First-principles data

Within derived from HSE06, and from the study of self-trapping (r²SCAN, with the carrier's self-interaction removed), with any spin-orbit correction, corundum-type Mg4Ta2O9 (P-3c1) is found to have a calculated band gap (including any spin-orbit correction) minus the self-trapped hole level depth of 3.64 eV. Within r²SCAN+rVV10, Sc3VO6 (Ia-3) is found to have a ΔH_f of -3.6 eV/atom. La12Ni6Cd (Im-3) was studied in DFT (r2SCAN), where its magnetic moment equals 0.0 μB/atom. Ba2ThS4 (I-42d) was studied in DFT (r2SCAN), where its ΔH_f equals -2.3 eV/atom. Within DFT (r2SCAN), zinc-blende cadmium telluride (F-43m) is found to have a ΔH_f of -0.6 eV/atom. In experiments on it, the formation enthalpy is -22.1 kcal/mol (zincblende). Within hybrid DFT (HSE06), Bi8Zn16NbV7O48 (P1) is found to have a calculated band gap including spin-orbit coupling of 3.99 eV. Li2Ga3SbO8 (P4_332) was studied in DFT (r2SCAN), where its modulus of rigidity (G) equals 77 GPa and its Young's modulus equals 196 GPa. Within DFT (r2SCAN), CdZnGe2P4 (I-4) is found to have a density ρ of 4.39 g cm⁻³, an energy above the convex hull of competing phases of 11 meV atom⁻¹ and an E_coh of 3.20 eV/atom. NiIrSi2 (Pmc2_1) was studied in DFT (r2SCAN), where its bulk modulus B equals 202 GPa. Hf20Ir11 (Amm2) (without spin polarization) was studied in DFT (r2SCAN), where its mean atomic volume equals 19 Å3/atom. Ir3Zn5 (Cmmm) was studied in DFT (r2SCAN), where its modulus of rigidity (G) equals 66 GPa and its Young's modulus equals 177 GPa. Ca3NiV12O32 (C2/m) was studied in r²SCAN+U, where its density ρ equals 3.50 g cm⁻³ and its energy above the convex hull of competing phases equals 27 meV atom⁻¹. CsTe4 (P2_1/c) was studied in hybrid DFT (HSE06), where its calculated smallest valence-to-conduction band separation at the same k-point equals 0.90 eV and its calculated band gap including spin-orbit coupling equals 0.77 eV. Y2FeCrO6 (P2_1/c) was studied in DFT (r2SCAN), where its modulus of rigidity (G) equals 97 GPa and its Young's modulus equals 250 GPa. Within DFT (r2SCAN), W2Mo3Si3 (Ibam) is found to have a density ρ of 10.80 g cm⁻³, an energy above the convex hull of competing phases of 19 meV atom⁻¹, an E_coh of 6.15 eV/atom and an electronic density of states at the Fermi level N(E_F) of 0.47 per eV per atom. LiSr2Nb3O10 (I-4m2) was studied in DFT (r2SCAN), where its calculated band gap equals 2.0 eV.